## BiSb3SeSTe4, free-standing 2D crystal
GGA-PBEsol results
energy of mixing from BiSb3Se2Te4 and BiSb3S2Te4 as such sheets: 1.664 meV/atom